DFT results

When Tl<sub>2</sub>TeS<sub>3</sub> (Pnma) is calculated with r2SCAN+rVV10, the elastic stiffness C11 is 27.4 GPa, the elastic stiffness C12 is 20.6 GPa, the elastic stiffness C13 is 9.8 GPa, the elastic stiffness C22 is 47.0 GPa, the elastic stiffness C23 is 20.3 GPa and the elastic stiffness C33 is 50.1 GPa. We ran r²SCAN on K<sub>3</sub>CaNp<sub>2</sub>O<sub>9</sub> (P-3m1) and found that its average volume per atom is 15.6 Å^3/atom. We ran r²SCAN on YPt2CuSi2 (P-3m1) and found that its elastic stiffness C11 is 261 GPa, its elastic stiffness C12 is 174 GPa, its elastic stiffness C13 is 88.9 GPa, its elastic stiffness C33 is 181 GPa, its elastic stiffness C44 is 33.8 GPa and its elastic stiffness C14 is 33.2 GPa. When V<sub>3</sub>C (Pmmn) is calculated with r²SCAN, the minimum V–C interatomic distance is 1.96 angstrom. We ran r2SCAN+U on Tl3Fe2PaO6 (P-3m1) and found that its m<sub>h</sub>* (ab plane) is 17 m_0 and its hole effective mass along the c axis is 5.9 m_0. We ran r²SCAN on Ni<sub>5</sub>Pt (P4/mmm) and found that its ΔH<sub>f</sub> is 0.00 eV atom⁻¹. We ran r²SCAN on the 193Ir Mössbauer parameters of La<sub>4</sub>IrPtAu<sub>2</sub> (P2/m) and found that its δ(Ir) relative to metallic Ir is 3.60 mm/s. When Ti<sub>3</sub>NbSn<sub>2</sub> (Cmmm) is calculated with r²SCAN, the K<sub>0</sub> is 124 GPa. When Ca<sub>5</sub>Pd<sub>4</sub>Zn (P4/mmm) is calculated with r²SCAN, the width of the hyperbolic region is 0.00 eV and the mean imaginary dielectric constant ε₂ due to interband transitions at wavelengths of 800 to 2500 nm is 43. We ran r²SCAN on NiPtCu (Imm2) and found that its shear modulus is 70.0 GPa, its elastic modulus (E) is 188 GPa, its Poisson ratio (ν) is 0.34, its ρ<sub>calc</sub> is 13.8 g cm⁻³, its hydrostatic bulk modulus is 194 GPa and its elastic anisotropy (universal index) is 0.81. We ran r²SCAN on BaCa<sub>2</sub>Zn<sub>2</sub> (Cmmm) and found that its ρλ along the worst axis is 33.4 ×10⁻¹⁶ Ω m². We ran r2SCAN+rVV10 on Sr<sub>2</sub>RhPdBi<sub>4</sub> (Amm2) and found that its Fermi-level density of states is 0.38 per eV per atom. We ran r²SCAN on YNiAl2 (Cmmm) and found that its Y 4d PDOS at E<sub>F</sub> (states/eV/Y atom) is 0.88, its Ni 3d PDOS at E<sub>F</sub> (states/eV/Ni atom) is 0.48 and its Al 3p PDOS at E<sub>F</sub> (states/eV/Al atom) is 0.43. When BaSbBr (P2<sub>1</sub>/m) is calculated with r2SCAN+rVV10, the Ba 5d PDOS at E<sub>F</sub> (states/eV/Ba atom) is 0.002, the Sb 5s PDOS at E<sub>F</sub> (states/eV/Sb atom) is 0.002, the Sb 5p PDOS at E<sub>F</sub> (states/eV/Sb atom) is 0.010 and the Br 4p PDOS at E<sub>F</sub> (states/eV/Br atom) is 0.00. When YAl<sub>2</sub>B<sub>28</sub> (P1) is calculated with r²SCAN, the conduction-band density-of-states effective mass is 1.4 m_0, the 300 K effective density of conduction-band states N<sub>C</sub> is 4e+19 per cm³, the splitting between the lowest and second-lowest conduction bands is 0.54 eV, the valence-band hole effective mass is 1.8 m_0, the m<sub>h</sub>* (DOS) is 3.0 m_0 and the N<sub>V</sub> (300 K) is 1.3e+20 per cm³. We ran r²SCAN on Gd<sub>5</sub>O<sub>4</sub>(TeO<sub>3</sub>)<sub>2</sub>I<sub>3</sub> (C2/m) and found that its minimum Te–O interatomic distance is 1.85 angstrom, its minimum Gd–O interatomic distance is 2.21 angstrom and its minimum Gd–I interatomic distance is 3.29 angstrom.